Computed values

HSE06 run on ordered Ga₀.₅Al₀.₅Sb (No. 160), carriers: electrons, level: amset-hse06, length: 16, thickness: 5, oxide: 1, gates: 2, supply: 0.7, off: -8 finished: longitudinal electron mobility μn in the channel = 8000 cm2/V·s, 1/τ_POP of channel electrons = 2.6 per ps